Simulation summary

| crystal | symmetry | system | theory | magnetic moment [μB per atom] |
|---|---|---|---|---|
| V3NbO8 | Cmmm, orthorhombic | +1.12% [001]/[010] shear strain | PBE | 0.33 |